Computed values

Crystal; Case; Method; Remark; Lower limit of the common logarithm of the Cu(100)-to-SiO2 uptake-rate ratio at 150 °C; Lower limit of the common logarithm of the Cu(100)-to-SiO2 uptake-rate ratio at 350 °C; Upper end of the range of log10(rate on Cu(100) / rate on SiO2) for uptake at 150 °C; Upper end of the range of log10(rate on Cu(100) / rate on SiO2) for uptake at 350 °C
clean (100) surface of copper in comparison with amorphous SiO2 bearing 4.1 OH per square nanometer; initial uptake of (cyclopentadienyl)tris(dimethylamido)hafnium with no inhibitor, precursor at 10 Pa; transition-state theory on optB88-vdW//r2SCAN+rVV10 (no better than guessing on published processes); "r2SCAN+rVV10 missed its lab check on sticking probabilities; first steps on ideal surfaces, not a film's selectivity; one patch of a glass that a learned potential made; the limits are for a further step that takes 1 s or no time; the slab has a lower form; this approach missed its lab check on selectivity; uptake on Cu(100) may be too high"; -2.1; -6.9; 0.0; -4.1